First-principles data

compound	symmetry	system	method	remark	result
reaction Ir(chd)* → Ir* + chd* on Ir(211)	-	chd: 1,3-cyclohexadiene	RPBE//rev-vdW-DF2	the barrier may be far too high, as the path may not begin at the reactant's lowest pose; DFT didn't follow the whole path	E<sub>TS</sub> − E<sub>IS</sub>, with the adsorbed reactant as initial state 0.63 eV
CH<sub>2</sub>CHCHCHCHCH* → CH<sub>2</sub>CHCHCCHCH* + H* on Cu(111)	-	-	optB88-vdW//rev-vdW-DF2	the same calculation in rev-vdW-DF2 missed its lab check	E<sub>TS</sub> − E<sub>IS</sub>, with the adsorbed reactant as initial state 1.28 eV
fcc Ir(111) / 1 atomic plane of rock-salt TiN(001) / fcc Ir(111) junction	-	bottom-to-top order, 16:11:16 commensurate interface supercell (surface cells per layer), max. strain 2.4%, layer-to-layer twist of close-packed rows 4°, then 4°, top and bottom electrodes aligned	r2SCAN meta-GGA	an idealized interface	d<sub>int</sub> (TiN to upper Ir) 2.44 angstrom; smallest nitrogen-iridium distance between the TiN and the upper Ir 2.07 angstrom; smallest titanium-iridium distance between the TiN and the upper Ir 2.58 angstrom
Si<sub>2</sub>N<sub>2</sub>O (disilicon dinitride oxide)	Cmc2<sub>1</sub>, #36	C-on-N substitution complexed with an O-site vacancy, charge +2, spin 1/2, about C1 symmetry, nucleus: Si with 1 O at 1.62 Å, 2 N at 1.71 to 1.75 Å and 1 C at 1.80 Å, 1.8 Å from the atom with the most spin	r2SCAN on HSE06 geometries	-	local spin population from Voronoi analysis 0.012 electrons
LaAuAl<sub>3</sub>	I4mm, #107	r²SCAN geometry	PBEsol + Boltzmann transport with a constant relaxation time	the same calculation in r2SCAN missed its lab check on Hall coefficients for a constant mean free path	low-field ordinary Hall constant at 295 K for a field applied along the a direction (positive if hole-like) 1.34 ×10⁻¹⁰ m³/C; low-field ordinary Hall coefficient R<sub>H</sub> at 295 K for B ∥ c 0.762 ×10⁻¹⁰ m³/C; orientation-averaged normal Hall coefficient at 295 K (low field, negative for n-type conduction) 1.15 ×10⁻¹⁰ m³/C
wurtzite aluminium nitride	-	aluminum–nitrogen divacancy, charge +1, spin 1/2, about C1 symmetry, nucleus: N with 3 Al at 1.79 to 1.82 Å, 3.4 Å from the atom with the most spin	HSE06 hybrid DFT	-	¹⁴N A-tensor eigenvalue of smallest magnitude 1.76 MHz; nitrogen-14 hyperfine interaction tensor eigenvalue with the middle absolute value 1.82 MHz; largest-magnitude principal component of the nitrogen-14 hyperfine interaction 9.46 MHz; core polarisation term of the ¹⁴N isotropic HFCC -2.47 MHz
a-InGaO (In:Ga = 2:1)	-	O atom (bonded to 4 In at 2.08 to 2.32 Å), melt-quench model no. 2, without defects	r2SCAN meta-GGA	such values missed their lab check; a learned potential made the glass	¹⁷O C_Q -2.12 MHz; electric field gradient asymmetry parameter 0.65
single Cu adatom on 1 ML pseudomorphic Cu/Rh(111)	-	-	transition-state theory on r2SCAN+rVV10 with PBEsol's prefactor	not checked against measurements; the slab's magnetism may be an artefact; the added element's arrangement is assumed; only a scale, as the barrier is under 3 kT	hopping rate per path in the easiest direction at 100 °C 1.9e+11 s⁻¹; hopping rate per path in the easiest direction at 250 °C 3.9e+11 s⁻¹; hopping rate per path in the easiest direction at 400 °C 5.7e+11 s⁻¹